DFT results

At the r2SCAN+rVV10 level, an inhibitor layer of 1-hexyne (bound by BuCCH + H* → C6H11*) on amorphous Al2O3 with 7.2 OH per nm² (1.11 nm² cell, 0.9 molecules per nm²) (remark: one patch of a glass that a learned potential made; sensitive to the site; the slab has a lower form; this layer may not form) shows a mean length of the C-O bonds to the surface of 1.34 Å, a mean Bader charge of a molecule's largest adsorbed fragment of 0.58 e and a change in the cell's dipole moment from the uninhibited surface (positive if its positive end points outward) of -0.06 e Å.

At the r2SCAN+rVV10 level, a full inhibitor layer of 3-hexyne (bound by hexyne + H* → C6H11*) on model native oxide of Cu: Cu2O(100), bridging OH coverage 5.6 per nm² (1.43 nm² cell, 2.8 molecules per nm²) (remark: this layer may not form) shows a mean length of the C-O bonds to the surface of 1.35 Å, a mean length of the C-Cu bonds to the surface of 2.14 Å, a mean Bader charge of a molecule's largest adsorbed fragment of 0.57 e and a change in the cell's dipole moment from the uninhibited surface (positive if its positive end points outward) of 0.28 e Å.